Within DFT-r2SCAN, Ag3 Hf1 Ti1 (P4mm) (remark: doubtful: it includes the strain energy of another functional's geometry) is found to have a heat of formation of -0.01 eV per atom.
Within DFT-r2SCAN, Ag1 Hf1 Zr1 (P4/mmm) is found to have an electronic density of states near the Fermi level (within about 0.4 eV) of 0.539 states/eV per atom.
Pt1 S4 Ta1 (P2/m) (2 GPa) was studied in r2SCAN+D3(BJ), where its a equals 5.465 Å, its length of lattice vector b equals 3.488 Å, its unit cell dimension c equals 5.966 Å, its density equals 7.363 g cm⁻³, its average nearest-neighbor distance equals 2.415 Å and its shortest Pt nearest-neighbour distance equals 2.410 Å.
Within GFN1-xTB (tight binding), N4 Ti3 Y1 (P6₃/mmc) is found to have a B_0 of 161 GPa.
Within DFT-PBEsol, Ca1 Cd1 H1 P1 (P6₃mc) is found to have a directionally averaged hole effective mass (harmonic mean) of 0.573 mₑ.
Within r2SCAN+SOC, Hf1 P1 Rh1 (Pnma) ((001) in-plane biaxial strain of +1.5%) is found to have a mean atomic volume of 15.2 Å^3/atom.
In2AlPAs2 (Pm) was studied in r2SCAN+rVV10 (remark: doubtful: it includes the strain energy of another functional's geometry), where its heat of formation equals -0.42 eV per atom.
Within MACE-MPA-0 (machine-learned potential), O8 Pb6 Si1 (F-43m) is found to have a heat of formation of -1.62 eV per atom.